[HSEsol] tetragonal PbTiO3 [P4mm], Cl substituting for O (next to 1 Ti), 8.33% Cl: calculated widest band gap in the vicinity of the Fermi level = 2.058 eV, calculated energy gap between occupied and unoccupied states = 0.668 eV, net spin magnetisation per cell = 1 μB, maximum local spin moment = 0.771 μB
[PBEsol] InN₃ScY [P3m1], (112̄0) facet, 6.6 Å thick film: nearest-neighbor distance averaged over all atoms = 2.138 angstrom, distance between the top and bottom atomic planes of the slab = 5.086 angstrom, minimum interatomic distance = 2.052 angstrom
[PBEsol] Ga3AlP4 [Pmm2], neutral Ga vacancy (site 2 of 2), 32-atom cell: mean outward relaxation of the nearest neighbours around the defect = -0.145 angstrom, largest displacement of a host atom = 0.154 angstrom
[PBE0@PBE] ordered Ge₀.₅Si₀.₅O₂ [P2₁/c], (001) facet, 9.4 Å thick film: EA = 3.8 eV